TiZrPb2O6 [Amm2, No. 38] / PBEsol / lattice parameter along the a axis: 4.021 Å / b-axis lattice constant: 8.008 Å / c-axis length: 8.367 Å / density ρ: 8.007 g/cc / mean nearest-neighbour distance: 2.039 Å / closest atom–atom distance: 1.775 Å
WMoTe4, Ta substituting for Mo in a sheet, 25% Ta / PBE (remark: doubtful: the average over energy may be far from the value at the Fermi level itself, and can even change the other way) / density of states within about 0.4 eV of the Fermi energy: 0.285 states/eV per atom
zinc-blende SiGe [F-43m], (110) surface, 9.8 Å film, hydrogen-capped / LDA / electron affinity: 3.26 eV
GeSi9C2 [P1, No. 1], neutral silicon vacancy defect (site 9 of 9), calculated in a cell of 24 atoms / rev-vdW-DF2 / density of states within about 0.4 eV of the Fermi energy: 0.220 states/eV per atom